Computed values

* aqueous [VO(H2PO4)(H3PO4)(OH)(H2O)2]⁺, distorted octahedral, singlet, ligand bound by 2 phosphoryl O, protonated at phosphoryl O ×5; ligand, in any protonation state: phosphate: ωB97M-V/SMD//B3LYP-D4 with no outer waters maximum hydrogen IAO charge 0.457 e